Calculated properties

initially clean α-Al2O3(1-102) surface with 1.6 O atoms per nm² each replaced by 2 Br, reaction O(surface) + Br2(g) → 2 Br(surface) + 1/2 O2(g), 1.22 nm² cell by HSE06//r2SCAN+rVV10 (remark: not checked against measurements; a rebuilt layer, which a real surface needn't reach) => mean reaction energy (from zero up to this coverage) 0.44 eV
Br-covered Mo(211) at a coverage of 6.2 Br atoms/nm², starting from the clean surface, reaction Br(g) → Br(surface), 0.97 nm² cell by r2SCAN+rVV10 (remark: this method missed its lab check; r2SCAN+rVV10's magnetism here may be an artefact) => mean reaction energy (from zero up to this coverage) -4.24 eV
initially bare W(110), after adsorbing 4.7 N per nm², reaction 1/2 N2(g) → N(surface), 0.85 nm² cell by RPBE//r2SCAN+rVV10 (remark: r2SCAN+rVV10 missed its lab check) => mean reaction energy (from zero up to this coverage) -1.56 eV, mean reaction energy (from 3.5 per nm² up to this coverage) -1.26 eV
Cl-covered Si(111) at 5.2 Cl atoms/nm², starting from the clean (2×2) reconstruction with adatoms and rest atoms, reaction HCl(g) → Cl(surface) + 1/2 H2(g), 1.53 nm² cell by r2SCAN+rVV10 (remark: this method missed its lab check on metals; a rebuilt layer, which a real surface needn't reach) => mean reaction energy (from zero up to this coverage) -1.79 eV
initially clean α-MoO3(010) surface with 5.4 O atoms per nm² each replaced by 2 F, reaction O(surface) + 2 HF(g) → 2 F(surface) + H2O(g), 1.29 nm² cell by rev-vdW-DF2//r2SCAN+rVV10 (remark: not checked against measurements; a rebuilt layer, which a real surface needn't reach; the slab may be too thin) => mean reaction energy (from 3.1 per nm² up to this coverage) -0.36 eV
initially bare Ir(100), after adsorbing 0.9 S per nm², reaction 1/2 S2(g) → S(surface), 1.18 nm² cell by rev-vdW-DF2//r2SCAN+rVV10 (remark: r2SCAN+rVV10 missed its lab check) => mean reaction energy (from zero up to this coverage) -3.54 eV
initially bare NiSi(010), in the setting Pnma, whose b is the shortest axis, after adsorbing 10.6 O per nm², reaction H2O(g) → O(surface) + H2(g), 1.13 nm² cell by RPBE//r2SCAN+rVV10 (remark: not checked against measurements; a rebuilt layer, which a real surface needn't reach; the starting surface has a lower form) => mean reaction energy (from zero up to this coverage) -1.10 eV
SrTiO3(001) (tetragonal, TiO2-terminated), bare before adsorption of 0.8 HF per nm², reaction HF(g) → HF(surface, split or whole), 1.21 nm² cell by HSE06//r2SCAN+rVV10 (remark: not checked against measurements) => mean reaction energy (from zero up to this coverage) -1.93 eV
β-Si3N4(10-10) with 9.1 × 10¹⁴ H atoms/cm² adsorbed on the previously clean surface, reaction H(g) → H(surface), 1.32 nm² cell by RPBE//r2SCAN+rVV10 (remark: not checked against measurements; a rebuilt layer, which a real surface needn't reach) => mean reaction energy (from zero up to this coverage) -3.68 eV
(0001) surface of GaN, three quarters of its topmost gallium atoms capped by NH2 and the remainder by NH3, following adsorption of 7.6 HF per square nanometer, reaction HF(g) → HF(surface, split or whole), 1.05 nm² cell by rev-vdW-DF2//r2SCAN+rVV10 (remark: not checked against measurements; the polar slab has an unscreened field) => mean reaction energy (from zero up to this coverage) -1.31 eV, mean reaction energy (from 5.7 per nm² up to this coverage) -1.20 eV
4H-SiC(000-1), with one H on each top C atom, after replacing 1.0 H per nm² by I, reaction H(surface) + HI(g) → I(surface) + H2(g), 0.98 nm² cell by r2SCAN+rVV10 (remark: this method missed its lab check on metals; on the hexagonally stacked one of this polytype's two terraces) => mean reaction energy (from zero up to this coverage) 0.25 eV
initially bare rutile GeO2(110), after adsorbing 1.9 HCl per nm², reaction HCl(g) → HCl(surface, split or whole), 1.07 nm² cell by RPBE//r2SCAN+rVV10 (remark: not checked against measurements; sensitive to the slab's thickness) => mean reaction energy (from zero up to this coverage) -0.92 eV, mean reaction energy (from 0.9 per nm² up to this coverage) -0.91 eV